{"compound": "wurtzite ZnS", "space_group": "P63mc", "system": "+2.25% uniaxial strain along [0001]", "method": "PET-OMat-S+D3(BJ) (machine-learned potential)", "lowest optical phonon at the zone centre (negative if imaginary) [cm⁻¹]": 72.01}
{"compound": "MgAl", "space_group": "Fd-3m, #227", "method": "MACE-MPA-0 (machine-learned potential)", "volume [Å³/atom]": 19.5}
{"compound": "TiPtSe2Te2", "system": "sheet, +2% uniaxial strain along a shortest lattice vector", "method": "LDA", "remark": "doubtful", "work function [eV]": 4.57}
{"compound": "hexagonal Na2CO3", "method": "r²SCAN", "remark": "doubtful", "hole mass (harmonic mean over directions) [m_e]": 2.004}
{"compound": "Ag4CuNiSn2", "space_group": "Pm, #6", "method": "PET-OMat-S (machine-learned potential)", "formation energy [eV/atom]": 0.04}
{"compound": "Ag6STeI2", "space_group": "C2, #5", "method": "GGA-PBE", "lattice constant a [Å]": 7.144, "lattice constant b [Å]": 7.373, "lattice constant c [Å]": 10.21, "density [g/cm³]": 6.552, "mean distance to the nearest neighbour [Å]": 2.688, "β of the conventional cell [°]": 91.43}
{"compound": "YLaAl2O6", "space_group": "P-3m1, #164", "system": "on the lattice of YLuAl2O6", "method": "GGA-PBE", "elastic constant C13 [GPa]": 191.9, "elastic constant C33 [GPa]": 330.6, "elastic constant C44 [GPa]": 122.7, "Poisson's ratio (Hill average)": 0.357, "longitudinal speed of sound in a polycrystal [km/s]": 7.691, "transverse speed of sound in a polycrystal [km/s]": 3.631}
{"compound": "Sr2H2ClBr", "space_group": "P4mm, #99", "system": "+4.5% shear strain between [110] and [001]", "method": "GGA-PBEsol", "mean distance to the nearest neighbour [Å]": 2.648, "shortest distance from H to its first shell of neighbours [Å]": 2.439, "longest distance from H to its first shell of neighbours [Å]": 2.497}
{"compound": "ordered CdS0.5Se0.5", "space_group": "P-4m2, #115", "method": "HSE06@PBE", "calculated smallest direct gap [eV]": 1.633}
{"compound": "MgGeN2", "space_group": "R3m, #160", "system": "+0.8% biaxial strain in the (0001) plane", "method": "r²SCAN", "remark": "without LO-TO splitting", "highest zone-center phonon [cm-1]": 829}
{"compound": "ordered In0.5Ga0.5P0.5Sb0.5", "space_group": "P3m1, #156", "system": "+2.4% biaxial strain in the (0001) plane, other dimensions held", "method": "GGA-PBE", "mean distance to the nearest neighbour [Å]": 2.551, "shortest distance from Sb to its first shell of neighbours [Å]": 2.704, "longest distance from Sb to its first shell of neighbours [Å]": 2.894}
{"compound": "Al3P2As", "space_group": "Pmm2, #25", "method": "GGA-PBE", "bulk modulus [GPa]": 77}